Computed values

HSEsol run on Pb₅Sn₃Se₈ in No. 10 finished: calculated energy gap between occupied and unoccupied states = 0.177 eV
DFT-PBEsol run on tungsten trisulphide (WS₃) in No. 221 finished: calculated energy gap between occupied and unoccupied states = 0.000 eV
DFT-PBE run on Al₂AsSb in No. 1, neutral vacant aluminum site (site 1 of 6), supercell size: 24 atoms finished: calculated energy gap between occupied and unoccupied states = 0.000 eV
AM05 run on Sn₂Ge₅Si₅ in No. 156 finished: calculated energy gap between occupied and unoccupied states = 0.000 eV
DFT (r2SCAN) run on In₆NP₂As₃ in No. 156 finished: calculated energy gap between occupied and unoccupied states = 0.000 eV
DFT-PBEsol run on SrZrPd₂Sb₂ in No. 160, gold at the palladium position (8-fold site), 12.5% Au doping finished: calculated energy gap between occupied and unoccupied states = 0.000 eV
AM05 run on Pb₃Se₂Te in No. 164, gallium at the lead position (next to 3 Se and 3 Te), -1.5% biaxial strain in the (0001) plane (cubic {111}), 8.33% Ga substitution finished: calculated energy gap between occupied and unoccupied states = 0.000 eV
DFT (r2SCAN) run on Mo4S5Te3 in P3m1, V substituting for Mo (site 4 of 4), 1 in 16 (remark: doubtful: the moment doesn't fit the electron count, so bands are partly filled on this k-mesh) finished: calculated energy gap between occupied and unoccupied states = 0.000 eV
B3LYP run on WMo₃S₈ in No. 25, neutral vacant molybdenum site (site 3 of 3), supercell size: 24 atoms (remark: doubtful: the moment doesn't fit the electron count, so bands are partly filled on this k-mesh) finished: calculated energy gap between occupied and unoccupied states = 0.000 eV, total spin moment m_s of the cell = 1.5 μ_B, maximum site-projected spin moment = 0.183 μ_B
DFT (r2SCAN) run on NiFeSb in No. 160, silver at the nickel position, 1 in every 8 substituted finished: calculated energy gap between occupied and unoccupied states = 0.000 eV
PBEsol+D3 run on hexagonal Na3Bi in P63/mmc, neutral Na vacancy (11-fold site), 24-atom cell finished: calculated energy gap between occupied and unoccupied states = 0.000 eV
DFT-PBE run on Sn₂Si₃Ge₅ in No. 119, boron at the silicon position (site 1 of 2), 1 in every 9 substituted finished: calculated energy gap between occupied and unoccupied states = 0.000 eV
HSEsol run on CsHgSb in No. 194 finished: calculated energy gap between occupied and unoccupied states = 0.048 eV
hybrid DFT (HSE06) run on Mo2S3Se in Pmn21, Sb substituting for Mo (next to 3 S and 3 Se), 12.5% Sb (remark: doubtful: the step to a band edge, which was taken from another method's bands, may not hold here) finished: calculated energy gap between occupied and unoccupied states = 0.000 eV
DFT-PBE run on Sn₃PtS₈ in No. 2, chlorine at the sulfur position (site 1 of 4), 1 in every 16 substituted finished: calculated energy gap between occupied and unoccupied states = 0.000 eV
DFT (r2SCAN) run on CdHg3Te4 in Pmm2, Ga substituting for Hg (site 1 of 4), 16.7% Ga finished: calculated energy gap between occupied and unoccupied states = 0.000 eV
DFT (r2SCAN) run on MgHgS₂ in No. 160, thallium at the mercury position, +1.5% (0001) biaxial strain ({111} of the parent cubic lattice), 1 out of 7 replaced finished: calculated energy gap between occupied and unoccupied states = 0.000 eV
PBE+D3(BJ) run on In₂AlSbAs₂ in No. 119, neutral vacant aluminum site, biaxially strained by -3% in the (001) plane (ordered-cell indices), supercell of 30 atoms finished: calculated energy gap between occupied and unoccupied states = 0.000 eV
DFT-PBEsol run on GeSiC₂ in No. 156, neutral hydrogen in an interstitial position, supercell size: 36 atoms (remark: doubtful) finished: calculated energy gap between occupied and unoccupied states = 0.146 eV
DFT-PBEsol run on Cd₃HgSe₄ in No. 160 finished: calculated energy gap between occupied and unoccupied states = 0.000 eV
PBE+D3 run on 4H-tin(IV) selenide, bismuth at the tin position, doped at 1 in 8, biaxially strained by -3% in the (0001) plane finished: calculated energy gap between occupied and unoccupied states = 0.000 eV
DFT (LDA) run on β-silver(I) selenide finished: calculated energy gap between occupied and unoccupied states = 0.000 eV
vdW-DF-C09 run on TaNbP₂ in No. 44 finished: calculated energy gap between occupied and unoccupied states = 0.000 eV
DFT-PBEsol run on monoclinic silver(I) telluride, antimony at the tellurium position, 1 in every 8 substituted finished: calculated energy gap between occupied and unoccupied states = 0.000 eV